First-principles data

crystal; symmetry; functional; result
RbNdW₂O₈; C2/c; r²SCAN; "electron DOS mass mde 6.3 m_0; Nc at 300 K 4e+20 cm⁻³; ΔE to next CB 0.08 eV; hole mass 6.0 m_0; valence-band density-of-states effective mass 12 m_0; Nv at 300 K 1e+21 cm⁻³"
Ca₄Ta₂O₉; P3̄c1; r²SCAN; "electron DOS mass mde 9.0 m_0; Nc at 300 K 6.7e+20 cm⁻³; ΔE to next CB 0.00 eV; hole mass 26 m_0; valence-band density-of-states effective mass 17 m_0; Nv at 300 K 1.7e+21 cm⁻³"
manganese(III) arsenate (MnAsO₄); Pnma; r2SCAN+U; "electron DOS mass mde 2.3 m_0; Nc at 300 K 8.5e+19 cm⁻³; separation between the lowest conduction band and the next one of the same spin 0.00 eV; hole mass 1.5 m_0; valence-band density-of-states effective mass 5.3 m_0; Nv at 300 K 3.1e+20 cm⁻³"
TlCrGeS₃; P2₁/m; r²SCAN; "electron DOS mass mde 1.3 m_0; Nc at 300 K 3.6e+19 cm⁻³; separation between the lowest conduction band and the next one of the same spin 0.00 eV; energy separation to the opposite-spin conduction band minimum 0.40 eV; hole mass 0.56 m_0; valence-band density-of-states effective mass 0.75 m_0"
Rb₂PrNpO₆; Fm3̄m; r²SCAN; "electron DOS mass mde 48 m_0; Nc at 300 K 8.4e+21 cm⁻³; ΔE to next CB 0.79 eV; hole mass 2.3 m_0; valence-band density-of-states effective mass 26 m_0; Nv at 300 K 3.4e+21 cm⁻³"
KAgIBr₆; P1; r2SCAN+rVV10; "electron DOS mass mde 4.3 m_0; Nc at 300 K 2.2e+20 cm⁻³; separation between the lowest conduction band and the next one of the same spin 1.00 eV; hole mass 0.71 m_0; valence-band density-of-states effective mass 3.9 m_0; Nv at 300 K 1.9e+20 cm⁻³"
Fe2WO6; Pbcn; r2SCAN+U; "electron DOS mass mde 7.8 m_0; Nc at 300 K 5.4e+20 cm⁻³; separation between the lowest conduction band and the next one of the same spin 0.00 eV; hole mass 3.1 m_0; valence-band density-of-states effective mass 4.5 m_0; Nv at 300 K 2.4e+20 cm⁻³"
Mn₂CrTi₃(PO₄)₆; R3; r2SCAN+U; "electron DOS mass mde 8.4 m_0; Nc at 300 K 6.1e+20 cm⁻³; separation between the lowest conduction band and the next one of the same spin 0.12 eV; energy separation to the opposite-spin conduction band minimum 0.18 eV; valence-band density-of-states effective mass 15 m_0; Nv at 300 K 1.5e+21 cm⁻³"
SrCrO(AsO₄); C2/c; r2SCAN+U; "electron DOS mass mde 2.0 m_0; Nc at 300 K 7.3e+19 cm⁻³; separation between the lowest conduction band and the next one of the same spin 0.17 eV; hole mass 3.4 m_0; valence-band density-of-states effective mass 9.4 m_0; Nv at 300 K 7.2e+20 cm⁻³"
AlCr2VO6; R3; r2SCAN+U; "electron DOS mass mde 15 m_0; Nc at 300 K 1.5e+21 cm⁻³; separation between the lowest conduction band and the next one of the same spin 0.80 eV; energy separation to the opposite-spin conduction band minimum 0.73 eV; hole mass 7.1 m_0; valence-band density-of-states effective mass 12 m_0"
C₁₅H₁₂S₈; P2₁/c; r2SCAN+rVV10; "electron DOS mass mde 15 m_0; Nc at 300 K 1.5e+21 cm⁻³; ΔE to next CB 0.00 eV; hole mass 2.4 m_0; valence-band density-of-states effective mass 3.7 m_0; Nv at 300 K 1.8e+20 cm⁻³"
Sr₄CoTaO₈; Cmmm; r2SCAN+U; "electron DOS mass mde 2.1 m_0; Nc at 300 K 7.5e+19 cm⁻³; ΔE to next CB 0.35 eV; hole mass 1.9 m_0; valence-band density-of-states effective mass 3.2 m_0; Nv at 300 K 1.4e+20 cm⁻³"
K₄Mo₂O₆S₂·3H₂O; C2/c; r²SCAN; "electron DOS mass mde 6.5 m_0; Nc at 300 K 4.2e+20 cm⁻³; ΔE to next CB 0.00 eV; hole mass 19 m_0; valence-band density-of-states effective mass 14 m_0; Nv at 300 K 1.3e+21 cm⁻³"
TlPt2S3; P-3m1; r²SCAN; "electron DOS mass mde 1.7 m_0; Nc at 300 K 5.7e+19 cm⁻³; ΔE to next CB 0.37 eV; hole mass 0.66 m_0; valence-band density-of-states effective mass 1.8 m_0; Nv at 300 K 6.2e+19 cm⁻³"
SmGdO₂Cl₂; P4mm; r²SCAN; "electron DOS mass mde 35 m_0; Nc at 300 K 5.2e+21 cm⁻³; separation between the lowest conduction band and the next one of the same spin 0.00 eV; hole mass 2.1 m_0; valence-band density-of-states effective mass 8.4 m_0; Nv at 300 K 6.1e+20 cm⁻³"
AgTeS; P1; r2SCAN+rVV10; "electron DOS mass mde 0.55 m_0; Nc at 300 K 1e+19 cm⁻³; ΔE to next CB 0.75 eV; hole mass 0.47 m_0; valence-band density-of-states effective mass 0.84 m_0; Nv at 300 K 1.9e+19 cm⁻³"
Sc₂Se₂S; Immm; r²SCAN; "electron DOS mass mde 0.62 m_0; Nc at 300 K 1.2e+19 cm⁻³; ΔE to next CB 1.19 eV; hole mass 0.37 m_0; valence-band density-of-states effective mass 0.43 m_0; Nv at 300 K 7.1e+18 cm⁻³"
SrTmIO₆; P3̄1c; r²SCAN; "electron DOS mass mde 0.68 m_0; Nc at 300 K 1.4e+19 cm⁻³; ΔE to next CB 0.35 eV; hole mass 5.4 m_0; valence-band density-of-states effective mass 8.2 m_0; Nv at 300 K 5.9e+20 cm⁻³"
RbTlClF; P3m1; r2SCAN+rVV10; "electron DOS mass mde 4.1 m_0; Nc at 300 K 2.1e+20 cm⁻³; ΔE to next CB 1.85 eV; hole mass 6.1 m_0; valence-band density-of-states effective mass 7.6 m_0; Nv at 300 K 5.3e+20 cm⁻³"
RhIr(BO3)2; R-3; r²SCAN; "electron DOS mass mde 8.2 m_0; Nc at 300 K 5.9e+20 cm⁻³; ΔE to next CB 0.15 eV; hole mass 3.7 m_0; valence-band density-of-states effective mass 13 m_0; Nv at 300 K 1.2e+21 cm⁻³"
stillwellite-type strontium boroarsenate; -; r²SCAN; "electron DOS mass mde 0.53 m_0; Nc at 300 K 9.7e+18 cm⁻³; ΔE to next CB 1.55 eV; hole mass 1.7 m_0; valence-band density-of-states effective mass 5.1 m_0; Nv at 300 K 2.9e+20 cm⁻³"
K₉Fe₂S₇; P2₁3; r2SCAN+rVV10; "electron DOS mass mde 16 m_0; Nc at 300 K 1.6e+21 cm⁻³; separation between the lowest conduction band and the next one of the same spin 0.00 eV; valence-band density-of-states effective mass 17 m_0; Nv at 300 K 1.8e+21 cm⁻³; VB1–VB2 splitting in the spin channel of the VBM 0.00 eV"
cristobalite-type boron phosphate; I4̄; r²SCAN; "electron DOS mass mde 0.56 m_0; Nc at 300 K 1.1e+19 cm⁻³; ΔE to next CB 1.15 eV; hole mass 4.2 m_0; valence-band density-of-states effective mass 12 m_0; Nv at 300 K 1e+21 cm⁻³"
CaBi2B4O10; P-1; r²SCAN; "electron DOS mass mde 4.8 m_0; Nc at 300 K 2.7e+20 cm⁻³; ΔE to next CB 0.24 eV; hole mass 3.7 m_0; valence-band density-of-states effective mass 7.0 m_0; Nv at 300 K 4.7e+20 cm⁻³"